Calculations on cubic Rh (Fm-3m, cubic) ([111] tensile test under a steady hydrostatic tensile preload of 2 GPa, otherwise free to deform, stress and strain zeroed after preloading) with r2SCAN (remark: run without spin, though a magnetic state lies lower at the highest stress; past the first instability in r2SCAN) yield a length of the most stretched Rh–Rh bond at 10% tensile strain of 2.863 Å, a length of the most stretched Rh–Rh bond at 12.5% tensile strain of 2.907 Å, a length of the most stretched Rh–Rh bond at 15% tensile strain of 2.951 Å, a length of the most stretched Rh–Rh bond at 17.5% tensile strain of 2.996 Å, a length of the most stretched Rh–Rh bond at 20% tensile strain of 3.042 Å and a length of the most stretched Rh–Rh bond at 22.5% tensile strain of 3.088 Å.